{"compound": "aluminum nitride", "system": "Y substitutional on Al, q = +1, S = 1/2, approximate Cs symmetry", "method": "PBEsol on HSE06 geometries", "summed spin population Σρ(Al) [electrons]": 0.02, "summed spin population Σρ(N) [electrons]": 0.93, "summed spin population Σρ(Y) [electrons]": 0.05}
{"compound": "alpha-alumina", "system": "vanadium substitutional on Al, +1 charge state, S = 1/2, symmetry close to C1", "method": "PBEsol on HSE06 geometries", "summed spin population Σρ(Al) [electrons]": 0.02, "summed spin population Σρ(O) [electrons]": 0.06, "summed spin population Σρ(V) [electrons]": 0.93}
{"compound": "4H-silicon carbide", "system": "complex formed by an Al substitutional on Si and a Be substitutional on Si, polytype: 4H, defect charge: 0, total spin: 1/2, sites: hexagonal Si and quasi-cubic Si, approx. defect point group: Cs", "method": "r²SCAN on HSE06 geometries", "remark": "the ground state is unsure; may be spin-contaminated", "summed spin population Σρ(Al) [electrons]": 0.00, "summed spin population Σρ(Be) [electrons]": 0.07, "summed spin population Σρ(C) [electrons]": 0.90, "summed spin population Σρ(Si) [electrons]": 0.04}
{"compound": "ordered Hf0.5Zr0.5O2", "space_group": "Pc", "system": "complex formed by an Al substitutional on Zr and a N substitutional on O, spin-1/2 center of approximate C1 symmetry in the -1 charge state, on the O site bonded to 1 Hf and 2 Zr (mean bond length 2.11 Å), polar o-phase, Hf and Zr ordered on alternate (001) planes", "method": "DD-PBE0 on HSE06 geometries", "summed spin population Σρ(Al) [electrons]": 0.00, "summed spin population Σρ(Hf) [electrons]": 0.00, "summed spin population Σρ(N) [electrons]": 0.86, "summed spin population Σρ(O) [electrons]": 0.15, "summed spin population Σρ(Zr) [electrons]": -0.01}
{"compound": "cubic Y2O3", "space_group": "Ia-3", "system": "Al on Y's site next to Zr on Y's site, charge 0, spin 1/2, on the Y site with 6 O at a mean 2.28 Å and the Y site with 6 O at a mean 2.28 Å, about C1 symmetry", "method": "r²SCAN on HSE06 geometries", "summed spin population Σρ(Al) [electrons]": 0.01, "summed spin population Σρ(O) [electrons]": 0.38, "summed spin population Σρ(Y) [electrons]": 0.61, "summed spin population Σρ(Zr) [electrons]": 0.00}